Calculated properties

With PBEsol+DMFT, we obtain for a rhombohedral Sc$_4$Co$_2$Au(0001) slab [R$\bar{3}$m, rhombohedral] (7.1 Å slab) a largest lasting moment of a d shell in the paramagnet of 0.119 μB, a largest instantaneous moment of a d shell of 1.421 μB and a mass enhancement of the quasiparticles of 1.089.
Calculations on a hexagonal CoIn(10$\bar{1}$1) slab [P6/mmm, hexagonal] (10.4 Å slab) with PBEsol+DMFT yield a largest lasting moment of a d shell in the paramagnet of 1.230 μB, a largest instantaneous moment of a d shell of 1.681 μB and a mass enhancement of the quasiparticles of 2.877.
With PBEsol+DMFT, we obtain for a tetragonal Ru$_4$FeAl$_5$(110) slab [P4/mmm, tetragonal] (6.3 Å slab) a largest lasting moment of a d shell in the paramagnet of 1.905 μB and a largest instantaneous moment of a d shell of 2.319 μB.
Calculations on V$_{\mathrm{Mn}}$ (q = 0) in cubic Cs$_2$TlMnCl$_6$ [Fm$\bar{3}$m, cubic] (supercell size: 40 atoms) with PBEsol+DMFT yield a largest lasting moment of a d shell in the paramagnet of 4.806 μB and a largest instantaneous moment of a d shell of 4.827 μB.
With PBEsol+DMFT, we obtain for a cubic TiCrMnAl(110) slab [F$\bar{4}$3m, cubic] (8.4 Å slab) a largest lasting moment of a d shell in the paramagnet of 3.547 μB and a largest instantaneous moment of a d shell of 3.785 μB.
Calculations on Au$_{\mathrm{Pd}}$ in orthorhombic ScPtPdNi [Pmmm, orthorhombic] (1 of 8 replaced) with PBEsol+DMFT yield a largest lasting moment of a d shell in the paramagnet of 0.314 μB and a largest instantaneous moment of a d shell of 1.012 μB.
With PBEsol+DMFT, we obtain for the (110) surface of Ti4CO [I41md] (4.9 Å film) a largest lasting moment of a d shell in the paramagnet of 0.420 μB, a largest instantaneous moment of a d shell of 1.630 μB and a mass enhancement of the quasiparticles of 1.335.
With PBEsol+DMFT, we obtain for cubic TaMnCo$_2$ [Fm$\bar{3}$m, cubic] a largest lasting moment of a d shell in the paramagnet of 3.535 μB and a largest instantaneous moment of a d shell of 3.697 μB.
Calculations on V$_{\mathrm{Mn}}$ (q = 0) (4-fold site) in monoclinic FeMn$_2$S$_4$ [Cm, monoclinic] (supercell size: 28 atoms) with PBEsol+DMFT yield a largest lasting moment of a d shell in the paramagnet of 4.003 μB and a largest instantaneous moment of a d shell of 4.115 μB.
Calculations on orthorhombic dicobalt silicide with PBEsol+DMFT yield a largest lasting moment of a d shell in the paramagnet of 0.286 μB and a largest instantaneous moment of a d shell of 1.407 μB.
With PBEsol+DMFT, we obtain for Mn$_{\mathrm{Si}}$ in tetragonal HfNi$_2$Si$_2$ [I4/mmm, tetragonal] (1 of 10 replaced) a largest lasting moment of a d shell in the paramagnet of 3.117 μB and a largest instantaneous moment of a d shell of 3.379 μB.
With PBEsol+DMFT, we obtain for tetragonal Mn$_3$Co$_5$Ni$_2$ [P4mm, tetragonal] (remark: not the ground state) a largest lasting moment of a d shell in the paramagnet of 2.220 μB and a largest instantaneous moment of a d shell of 2.827 μB.
Calculations on S$_{\mathrm{Se}}$ (next to 4 Rh) in tetragonal MnRh$_5$Se$_8$ [I$\bar{4}$m2, tetragonal] (1 of 16 replaced) with PBEsol+DMFT yield a largest lasting moment of a d shell in the paramagnet of 3.769 μB and a largest instantaneous moment of a d shell of 3.913 μB.
With PBEsol+DMFT, we obtain for Mn$_{\mathrm{Te}}$ (q = 0) in monoclinic MnTe$_2$S$_6$ [C2/m, monoclinic] (supercell size: 27 atoms) a largest lasting moment of a d shell in the paramagnet of 3.267 μB and a largest instantaneous moment of a d shell of 3.488 μB.
With PBEsol+DMFT, we obtain for CoGeO3 [C2/c] a largest lasting moment of a d shell in the paramagnet of 2.888 μB and a largest instantaneous moment of a d shell of 2.908 μB.
With PBEsol+DMFT, we obtain for monoclinic TiPd$_2$ [C2/m, monoclinic] a largest lasting moment of a d shell in the paramagnet of 0.124 μB, a largest instantaneous moment of a d shell of 1.591 μB and a mass enhancement of the quasiparticles of 1.149.
With PBEsol+DMFT, we obtain for Cl$_{\mathrm{Se}}$ (site 4 of 4) in hexagonal VMo$_2$NbSe$_8$ [P$\bar{6}$m2, hexagonal] (1 of 24 replaced) a largest lasting moment of a d shell in the paramagnet of 0.635 μB and a largest instantaneous moment of a d shell of 1.897 μB.
With PBEsol+DMFT, we obtain for Co$_{\mathrm{Rh}}$ (site 2 of 2) in hexagonal Ru$_3$Rh [P$\bar{6}$m2, hexagonal] (x_Co = 16.7%) a largest lasting moment of a d shell in the paramagnet of 0.596 μB and a largest instantaneous moment of a d shell of 1.665 μB.
With PBEsol+DMFT, we obtain for a neutral O interstitial in FePd9Sn2 [P4/mmm] (24-atom cell) a largest lasting moment of a d shell in the paramagnet of 2.908 μB and a largest instantaneous moment of a d shell of 3.009 μB.
Calculations on a neutral Cl vacancy (site 1 of 3) in MoOCl3 [C2] (30-atom cell) with PBEsol+DMFT yield a largest lasting moment of a d shell in the paramagnet of 1.513 μB and a largest instantaneous moment of a d shell of 2.082 μB.
With PBEsol+DMFT, we obtain for Se$_{\mathrm{S}}$ (next to 2 Cr, 1 Ga and 1 Ti) in orthorhombic Ti$_2$Cr$_2$GaS$_8$ [Imm2, orthorhombic] (1 of 16 replaced) a largest lasting moment of a d shell in the paramagnet of 3.010 μB and a largest instantaneous moment of a d shell of 3.257 μB.
With PBEsol+DMFT, we obtain for C$_{\mathrm{N}}$ in rhombohedral manganese gallium nitride [R$\bar{3}$m, rhombohedral] (1 of 7 replaced) a largest lasting moment of a d shell in the paramagnet of 1.293 μB and a largest instantaneous moment of a d shell of 2.324 μB.
Calculations on Co$_{\mathrm{Cu}}$ in monoclinic Sr$_2$Cu$_2$HfSe$_5$ [C2/m, monoclinic] (x_Co = 16.7%) with PBEsol+DMFT yield a largest lasting moment of a d shell in the paramagnet of 1.895 μB and a largest instantaneous moment of a d shell of 1.992 μB.
With PBEsol+DMFT, we obtain for V$_{\mathrm{Ag}}$ (q = 0) in tetragonal Sc$_2$MnAgC [P4/mmm, tetragonal] (supercell size: 30 atoms) (remark: not the ground state) a largest lasting moment of a d shell in the paramagnet of 2.770 μB and a largest instantaneous moment of a d shell of 3.121 μB.